Calculated properties

PBEsol+DMFT predicts that Ni₃Pd₄Mn (I4/mmm) has a largest persistent d-electron local moment in the paramagnet of 3.986 μ_B and a maximum short-time (τ = 0) d-shell moment of 4.081 μ_B.